Simulation summary

formula & space group & case & method & lowest zone-center optical phonon frequency (negative if imaginary) [cm^-1] \\
\hline
CdGeP$_{2}$ & I-42d, tetragonal & same cell size and shape as CdGeAs$_{2}$ & DFT-PBEsol & 65.57 \\
Zn$_{4}$InGaO$_{7}$ & P6$_{3}$/mmc, hexagonal & [1-100] axis strained uniaxially by +2% & DFT-PBEsol & 24.87 \\
SrCaBr$_{2}$ & R-3m, rhombohedral & [1-100] axis strained uniaxially by -3% & DFT-PBEsol & 30.49 \\
SnPtS$_{2}$Se$_{2}$ & C2/m, monoclinic & [001] axis strained uniaxially by +0.8% & HSE06+D3(BJ) & 87.35 \\
PbCd3SeTe3 & Pmm2 & - & PET-MAD-S 1.6 (machine-learned potential) & 23.08 \\
Sc$_{3}$Ti$_{3}$Ru$_{2}$Al$_{4}$ & I4/mmm, tetragonal & +2.25% shear, axes [100] and [001] & DFT (r2SCAN) & 126.3 \\
WAlO$_{4}$ & C2/m, monoclinic & - & PET-MAD-S 1.6+D3(BJ) (machine-learned potential) & 160.3 \\
SiSn & P6$_{3}$mc, hexagonal & (0001) biaxial strain, ε$_{∥}$ = -1.5%, ε$_{⊥}$ = 0 & DFT (LDA) & 36.98 \\